[the study of a defect (r2SCAN, against HSE06's band edges)] orthorhombic Cu3PSe2S2 in Pmn2_1, Mn atom occupying a P lattice site: defect formation energy E_f (E_F at midgap, most favorable chemical potentials) = 0.31 eV
[r2SCAN] FeGaAl in Pmmm: theoretical energy band gap = 0.00 eV
[r2SCAN+rVV10] orthorhombic Pd3Cs2S4 in Fmmm: B_0 = 30 GPa
[HSE06] monoclinic Ti12PbSr7O32 in Cm: formation enthalpy = -3.15 eV per atom
[r2SCAN] orthorhombic PbMgCa in Pnma: crystal density = 5.44 g/cm3, decomposition energy ΔE_d (compound minus competing phases) = -88 meV/atom, cohesion energy = 2.78 eV per atom, electronic density of states at the Fermi level N(E_F) = 0.04 per eV per atom
[r2SCAN] orthorhombic ReCaB4 in Pbam: G-modulus = 193 GPa, elastic modulus = 443 GPa
[r2SCANh] NaCu3O2 in Ibam: total magnetic moment per atom = 0.00 μB per atom
[r2SCAN+rVV10] monoclinic PHSF2 in P2_1/c: B_0 = 10 GPa